Simulation summary

At the a mean-field microkinetic model on r2SCAN+rVV10//rev-vdW-DF2 (worse than guessing on published processes) level, thermal ALD of Rh on Rh(111) from RhF6, then CH3CH2I, then H2 (doses: 10 Pa for 2 s then 100 Pa for 10 s then 100 Pa for 10 s, with 5 s purges) (remark: this model missed its lab check; saturation is unsure, as dense layers rebuild the surface; the slab's lower magnetic state isn't used; the window has gaps) shows a T$_{low}$ of the atomic layer deposition window, scanned from 50 to 400 °C of 75 °C and a high-temperature end of the ALD window for a scan from 50 to 400 °C of 400 °C.

According to r²SCAN, N transport along the (11$\bar{2}$1)/[1$\bar{1}$00] symmetric tilt grain boundary in hexagonal close-packed Ru (remark: this method missed its lab check) has a sum of migration energy along [1$\bar{1}$00] and any defect formation energy of 0.90 eV, a sum of migration energy along [11$\bar{2}$$\bar{6}$] and any defect formation energy of 0.90 eV, an activation energy in the easiest direction minus the bulk value of -0.10 eV and an effective boundary activation energy with segregation, Q$_{gb}$ + E$_{seg}$, minus the bulk activation energy (lowest-Q direction) of -0.65 eV.

At the r²SCAN level, an O atom (neighbours Zn at 1.90 Å (which has 4 O), In at 2.05 Å (5 O), In at 2.08 Å (6 O)) in amorphous In-Ga-Zn oxide (In:Ga:Zn = 3:1:2) (defect-free, quenched sample 7) (remark: not checked against measurements; a learned potential made the glass) shows an initial-state oxygen 1s core-electron binding energy minus its mean value in the film without defects of -0.20 eV.

At the BEEF-vdW on rescaled rev-vdW-DF2 geometries level, Al substituting for one Cu atom at a depth of 1.2 Å in Cu(110) (remark: the same calculation in rev-vdW-DF2 missed its lab check on pure metals) shows a substitution energy E$_{sub}$ (Al on the Cu site, elemental solid reference states) of -0.64 eV and an energy change on moving the impurity to this site from an equivalent site 3.7 Å below the surface of 0.00 eV.

According to r²SCAN, an O atom (neighbours Ga at 1.86 Å (which has 4 O), Zn at 1.95 Å (4 O), Zn at 2.06 Å (4 O), Zn at 2.25 Å (5 O); 2.39 Å from the defect) at interstitial H (charge 0; as H on metal; nearest metals Zn at 1.8 Å, Ga at 2.8 Å, Zn at 2.9 Å, Zn at 3.0 Å and Zn at 3.2 Å) in amorphous indium gallium zinc oxide with an atomic ratio of In:Ga:Zn = 1:3:6 (remark: a learned potential made the glass; the structure isn't a minimum in HSE06; this form is never the stable one in HSE06) has an isotropic ¹⁷O hyperfine constant a$_{iso}$ of -18.8 MHz, a ¹⁷O hyperfine coupling A$_{xx}$ (smallest-magnitude principal value) of -8.1 MHz, an oxygen-17 principal hyperfine parameter A of intermediate magnitude of -8.1 MHz and a ¹⁷O hyperfine tensor eigenvalue of greatest magnitude of -40.1 MHz.

According to r2SCAN+rVV10, the etch step (*Ge)(*GeH)GeF2 + F2(g) → (*Ge)GeF3 + *GeHF (F2 breaking the Ge-Ge chain bond; once the site has reacted with 1 HF) on H-terminated Ge(110) (one H per surface Ge atom) (periodic slab with a lateral area of 1.36 nm²) has a length of the new Ge-F bond in the product (shorter of two) of 1.76 Å and a length of the new Ge-F bond in the product (longer of two) of 1.76 Å.

According to PBE0-D3(BJ), gaseous AlCl2(hmds) (hmds: bis(trimethylsilyl)amido) has a permanent electric dipole moment of 2.82 D, an energy of the highest occupied molecular orbital of -7.32 eV, a calculated E$_{LUMO}$ − E$_{HOMO}$ of 6.73 eV, a ZPE of 608.6 kJ/mol, a standard-state entropy at 298 K of 616 J/(mol K) and a harmonic IR peak position of the most intense band of 996 cm⁻¹.

At the DD-r2SCAN + one-dimensional multiphonon theory with HSE06 coupling level, the C$_\text{Si}$–H$_\text{i}$ center in 4H-carborundum (at a hexagonal (h) Si lattice site, total spin moment 0 μB in the +1 charge state and 1 μB in the 0 charge state, a metastable rather than ground state in the +1 charge state) (remark: other routes probably dominate; such values missed their lab check badly, and real capture can be far faster) shows a σ$_{n}$(T = 300 K) for direct multiphonon capture of an electron at a defect of charge +1 of 5.6e-23 cm² and a σ$_{p}$ (direct multiphonon, 300 K, q = 0) of 4.3e-21 cm².

At the scalar-relativistic r2SCAN level, a pair of neutral K and V atoms in vacuum (lowest unrestricted SCF solution located) shows a ⟨S²⟩ at 0.5 Å of 0.00, a ⟨S²⟩ at 0.6 Å of 0.00, a ⟨S²⟩ at 0.7 Å of 0.00, a ⟨S²⟩ at 0.8 Å of 2.01, a ⟨S²⟩ at 0.9 Å of 2.00 and a ⟨S²⟩ at 1 Å of 6.01.

According to r2SCAN+rVV10, regular Si-O bonding site near the all-amorphous interface of La$_{2}$O$_{3}$ on SiO$_{2}$ (2.7 Å into the amorphous SiO2 from interface 1, total charge 0, reaction: Si-O + H2 → Si-H + H-O) (remark: one path at one site in one model; may include a change elsewhere in the stack; not checked against measurements) has an E$_{a}$,fwd of 1.88 eV, an E$_{a}$,rev of 1.75 eV and a ΔE = E$_{final}$ − E$_{initial}$ of 0.13 eV.

According to LAK on r2SCAN geometries, an O atom (bonded to 1 Ga and 3 Zn; 3.56 Å from the defect) at interstitial H (charge +1; as a hydroxyl; nearest metals In at 2.7 Å, Zn at 2.8 Å, In at 2.8 Å, In at 3.1 Å and In at 3.1 Å) in InGaZnO$_{4}$ (amorphous, quench rate = 270 K/ps) (remark: such values missed their lab check; a learned potential made the glass; includes a lasting rearrangement of the glass; the sign means little, as η is near 1) has a nuclear quadrupole coupling constant C_Q of ¹⁷O of 2.19 MHz.

According to optB88-vdW//rev-vdW-DF2, SiCl$_{2}$I(ads) → SiClI(ads) + Cl(ads) on Si-terminated tetragonal MoSi$_{2}$(112) (remark: not checked against measurements) has a surface reaction energy ΔE, each adsorbate in its own cell of -0.32 eV.

At the r²SCAN level, L12 Ni3Sn (space group Pm-3m) (r2SCAN structure) shows a ballistic conductance per unit area across the (001) plane of 0.227 ×10¹⁵ S/m², a ballistic conductance per unit area across the (110) plane of 0.251 ×10¹⁵ S/m² and a ballistic conductance per unit area across the (111) plane of 0.251 ×10¹⁵ S/m².

At the HSE level, Be substituting for B in free-standing single-layer h-BN (remark: depends on the cell's size; the conduction band edge is a weakly bound state; such values missed their lab check) shows a (0/+) level's depth below the conduction band minimum of 6.10 eV.

At the HSE level, Pd on Si's site in α-quartz SiO2 (space group P3221) (net spin 0 μB at charge -2 and 1 μB at charge -3) (remark: an unsure charge correction; a lower state was found) shows a configuration-coordinate difference ΔQ between the q = -2 and q = -3 equilibrium geometries of 11.83 amu^½ Å and a maximum atomic displacement between charge states -2 and -3 of 1.20 Å.

At the RPBE//rev-vdW-DF2 level, cleavage of hydrogen from surface-bound CH$_{2}$NH$_{2}$, with CHNH$_{2}$ and H both staying adsorbed, on TaSi$_{2}$(10$\bar{1}$2) terminated by silicon shows a transition-state energy relative to the adsorbed reactant of 1.28 eV.

At the r2SCAN+rVV10//rev-vdW-DF2 level, CH3N adsorbed on Si-terminated ZrSi2(021) (axes c < a < b) (remark: the same calculation in rev-vdW-DF2 missed its lab check) shows a formation energy E$_{f}$ with respect to gaseous CH$_{4}$, NH$_{3}$ and H$_{2}$ of 0.03 eV.

At the harmonic transition-state theory on r2SCAN+rVV10//rev-vdW-DF2 level, the bond scission of adsorbed SiF(CH$_{3}$)$_{2}$ that gives Si(CH$_{3}$)$_{2}$* and F* on tungsten (110) (remark: the same calculation in rev-vdW-DF2 missed its lab check on barriers) shows a decadic logarithm of the forward rate coefficient in s⁻¹ at 200 °C of 7.9, a decadic logarithm of the forward rate coefficient in s⁻¹ at 300 °C of 8.8, a decadic logarithm of the forward rate coefficient in s⁻¹ at 400 °C of 9.5 and a log₁₀(k_−1/s⁻¹), reverse step, per site with θ = 1 for each reacting adsorbate, T = 300 °C of 8.7.

According to r2SCAN+rVV10 on rescaled rev-vdW-DF2 geometries, stepped Ir(211) with one Ir atom at a depth of 4.6 Å replaced by B (B displaced from the lattice site after relaxation) (remark: the same calculation in rev-vdW-DF2 missed its lab check on pure metals) has a formation energy of substitutional B at the Ir site relative to BH$_{3}$(g) − 3/2 H$_{2}$(g) and Ir(s) of 0.63 eV.

At the scalar-relativistic r2SCAN level, a pair of neutral Ru and Re atoms in vacuum (lowest unrestricted SCF solution located) (remark: spin-contaminated, so the true ground state's may differ) shows a twice the total spin projection (2S_z) at 0.35 Å of 1 and a twice the total spin projection (2S_z) at 0.8 Å of 3.

According to scalar-relativistic ωB97M-V, a pair of neutral Sr and Y atoms in vacuum (energy: CM frame, scattering: classical, potential: repulsive part, state: lowest found) (remark: not checked against measurements) has a σ$_{m}$ at 100 eV of 5.19 Å², a σ$_{m}$ at 300 eV of 3.14 Å², a σ$_{m}$ at 1000 eV of 1.62 Å² and a σ$_{m}$ at 3000 eV of 0.840 Å².

At the r2SCAN+rVV10//rev-vdW-DF2 level, the reaction MoCl4* → MoCl3* + Cl* on Mo(110) precovered with 5.3 H per nm² (1.12 nm² cell) (remark: the same calculation in rev-vdW-DF2 missed its lab check on clean surfaces' barriers; the barrier may be too low, as DFT didn't follow the whole path) shows a transition-state energy relative to the gas-phase reactant of -5.57 eV and a transition-state destabilization relative to the clean surface, both energies referenced to the gas (positive = less stable) of 0.16 eV.

At the r2SCAN-D4//ωB97X-D3(BJ) level, the reactant complex of the gas-phase ligand exchange Rh(cod)Cp + AlCl3 → Rh(cod)Cl + AlCpCl2 (singlet; cod: 1,5-cyclooctadiene) (remark: not checked against measurements) shows a H − H(separated reactants) at 298 K of -84.5 kJ/mol.

According to CCSD(T)//ωB97X-D3(BJ), the gas-phase ion-pair formation e⁻ + MoMe → Mo⁺ + CH3⁻ + e⁻ (remark: not checked against measurements) has a thermochemical threshold E$_{th}$(0 K) of 9.06 eV.